Computed values

With OFR2, we obtain for MgHgZn₂SeS₃ (No. 8) an enthalpy of mixing ΔH_mix from the Cm end members MgHgZn₂Se₄ and MgHgZn₂S₄ of -7.022 meV/atom.